First-principles data

crystal, space group, theory, reflectance at 450 nm [%], reflectance at 550 nm [%], reflectance at 633 nm [%], reflectance at 650 nm [%]
Ca2Ni7P4, Pmn2_1, DFT (r2SCAN), 39, 50, 55, 55
YZr5, Cm, DFT (r2SCAN), 62, 62, 61, 61
SrLa4Bi5, Immm, r2SCAN+rVV10, 36, 31, 32, 32
Ti2SiP3, P-4m2, DFT (r2SCAN), 52, 53, 50, 49
URu2Zn, P4/mmm, DFT (r2SCAN), 51, 58, 60, 60
Zn2Ga4Sn, C2/m, DFT (r2SCAN), 88, 88, 86, 86
InGaSn6, P4/mmm, DFT (r2SCAN), 87, 87, 83, 83
YSc3, P-6m2, DFT (r2SCAN), 58, 55, 54, 53
ErCo2Si2, I4/mmm, DFT (r2SCAN), 41, 43, 50, 51
CoAl3, C2/m, DFT (r2SCAN), 52, 49, 49, 49
YMg6Zn2, P4/mmm, DFT (r2SCAN), 83, 77, 76, 75
BaPdZnSb2, P4/nmm, r2SCAN+rVV10, 46, 38, 42, 44